Computed values

Task: estimate the r2SCAN+rVV10 result for the reaction [C2H2N3]* + Mo(CO)6 → [C2H2N3]Mo(CO)5* + CO at a full inhibitor layer of 1,2,4-triazole (bound by triazole + OH* → C2H2N3* + H2O; 3.4 per nm²), less one molecule per cell, on amorphous SiO$_2$ surface with an OH density of 4.1 nm⁻² (1.45 nm² cell) (remark: not checked against measurements; one patch of a glass that a learned potential made; the slab has a lower form).
Answer: ΔE, separated reactants → adsorbed products -0.07 eV and E(separated products) − E(separated reactants) 0.25 eV

Task: estimate the r2SCAN+rVV10 result for a 6-atom Mo cluster on the bare α-Al$_2$O$_3$(0001) surface (lowest heaped or upright form).
Answer: shortest Mo-Mo distance in the cluster 2.36 Å, nearest-neighbor distance to a surface O atom 2.15 Å, total Bader charge of the cluster 0.64 e, sum of the Hirshfeld spin moments of the cluster atoms 1.8 μB and cluster/support interaction energy with the isolated cluster kept at its adsorbed geometry (positive for attraction) 7.41 eV